Simulation summary

| Compound | Symmetry | System | Method | Remark | Result |
|---|---|---|---|---|---|
| BaPbNCl | Pmm2 | at 4.5 GPa | vdW-DF3-opt1 | - | N(E) within ~0.2 eV of EF 0.229 states/eV per atom; Fermi velocity averaged over the Fermi surface 4.632 10⁵ m/s |
| orthorhombic Nb2NiPt | Pmm2 | P = 2 GPa | PBEsol | - | N(E) within ~0.2 eV of EF 0.972 states/eV per atom; Fermi velocity averaged over the Fermi surface 3.333 10⁵ m/s |
| CaIrAl4Si2 | P4/mmm | +2.4% shear strain between [100] and [001] | r2SCAN | - | N(E) within ~0.2 eV of EF 0.185 states/eV per atom; energy relative to the unstrained structure 2.056 meV per atom; shear stress τ 1.514 GPa |
| hexagonal VNi7 | P-6m2 | in the HfNi7 lattice | r2SCAN | doubtful: the average over energy may be far from the value at the Fermi level itself, and can even change the other way | N(E) within ~0.2 eV of EF 1.432 states/eV per atom |
| B2 CuSc | - | - | PBEsol | - | N(E) within ~0.2 eV of EF 0.675 states/eV per atom; Fermi velocity averaged over the Fermi surface 4.899 10⁵ m/s |
| rhombohedral InBiS2 | R-3m | - | r²SCAN+D3(BJ) | - | N(E) within ~0.2 eV of EF 0.132 states/eV per atom |
| Hf3Mn2Pd | P4/mmm | +2% biaxial strain in the (110) plane | SCAN+rVV10 | - | N(E) within ~0.2 eV of EF 0.292 states/eV per atom |
| tetragonal ScAg5As | P4/mmm | (001) plane strained biaxially by +2%, remaining dimensions unchanged | SCAN+rVV10 | - | N(E) within ~0.2 eV of EF 0.493 states/eV per atom |
| Fe3Co4Si2 | P-3m1 | - | HISS | - | N(E) within ~0.2 eV of EF 0.249 states/eV per atom; spin polarization near the Fermi level -14.70 %; largest single-site spin moment (m_max) 3.279 μB |
| tetragonal TiNi2Zn | P4/mmm | - | HSE06 | - | N(E) within ~0.2 eV of EF 0.528 states/eV per atom; Fermi velocity averaged over the Fermi surface 4.720 10⁵ m/s |
| monoclinic AuInSn | C2/m | - | r2SCAN | - | N(E) within ~0.2 eV of EF 0.416 states/eV per atom |
| monoclinic ordered CaAuGa1.5Al0.5 | Cm | +3.6% strain along [100], no Poisson relaxation | PBEsol | - | N(E) within ~0.2 eV of EF 0.302 states/eV per atom; energy relative to the unstrained structure 9.527 meV per atom; applied uniaxial stress (σ > 0 for tension) 4.238 GPa |
| orthorhombic CaAu5Pb2 | Immm | - | LDA | - | N(E) within ~0.2 eV of EF 0.326 states/eV per atom |
| tetragonal SnTe3 | P4/mmm | - | HSE06 | doubtful | N(E) within ~0.2 eV of EF 0.388 states/eV per atom; Fermi velocity averaged over the Fermi surface 12.62 10⁵ m/s |
| tetragonal Au3AgIn3Sb2 | I-4m2 | (110) plane strained biaxially by -2% | PBEsol | - | N(E) within ~0.2 eV of EF 0.282 states/eV per atom; average in-plane stress (tensile positive) -1.391 GPa |
| orthorhombic Zr3AlO | Cmcm | (001) plane strained biaxially by +1.5%, remaining dimensions unchanged | r2SCAN | - | N(E) within ~0.2 eV of EF 0.518 states/eV per atom; energy relative to the unstrained structure 7.705 meV per atom; average in-plane stress (tensile positive) 4.642 GPa |